First-principles data

Compound	Symmetry	Case	Theory	Remark	Result
Nb2CaSrO6	Pmn21	+2.25% uniaxial strain along [010]	WC	-	theoretical E_g 0.00 eV
Ag2CuSbTe4	I-42m	-	MACE-MPA-0 (machine-learned potential)	-	lowest zone-centre optic mode frequency (negative when imaginary) 36.02 cm^-1
C6H12AgN2O8	P-1	at 4 GPa	mTASK	doubtful: the average over energy may be far from the value at the Fermi level itself, and can even change the other way	N(E) within ~0.4 eV of E_F 0.097 states/eV per atom
C6H14AgN4O12	P-1	-1% biaxial strain in the (001) plane	r2SCAN+D3(BJ)	-	a 5.178 angstrom; unit cell dimension b 6.682 angstrom; c 10.40 angstrom; density 2.215 g/cc; mean NN distance 1.119 angstrom; shortest Ag–neighbor distance in the first coordination shell 2.160 angstrom
TaAg3	Fm-3m	-	hybrid DFT (HSE06)	-	ΔE_f 0.52 eV atom⁻¹
C12H8AgN5O3	C2	-	PBEsol+D3(BJ)	-	m_h* (harmonic average over directions) 3.528 m0
CrLa2MgO6	R-3	-	mBEEF	-	theoretical E_g 0.00 eV
C4H10O	P1	-	HSE06+D3(BJ)	-	theoretical smallest direct gap 7.512 eV
Hf4C2AsS	P-6m2	+1% uniaxial strain along [0001]	SCAN+rVV10	-	N(E) within ~0.2 eV of E_F 0.312 states/eV per atom
ordered Sn0.5Si0.5C	R3m	-	hybrid DFT (HSE06)	doubtful: it includes the strain energy of another functional's geometry	ΔE_f 0.92 eV atom⁻¹
VMnCsF6	P-31m	-	DFT-PBEsol	-	magnetization M 0.78 Bohr magnetons per atom
ordered SnS0.5Te0.5	P4/mmm	-	rev-vdW-DF2	-	volume per atom 28.8 Å³ per atom
UH2O4	Cmce	+3% biaxial strain in the (100) plane, other dimensions held	DFT (r2SCAN)	without LO-TO splitting	maximum zone-center phonon frequency (no LO-TO splitting) 3608 cm^-1
ZrMgNa2SeS3	C2/m	C2/m order with 50% unlike pairs	BEEF-vdW	doubtful: it includes the strain energy of another functional's geometry	ΔE_f -1.47 eV atom⁻¹
V4C2InSn	P-6m2	-	SCAN+rVV10	doubtful: the average over energy may be far from the value at the Fermi level itself, and can even change the other way	N(E) within ~0.2 eV of E_F 0.733 states/eV per atom
wurtzite MgTe	-	+3.6% shear strain between [1-100] and [11-20]	TASK	-	m_h* (harmonic average over directions) 0.615 m0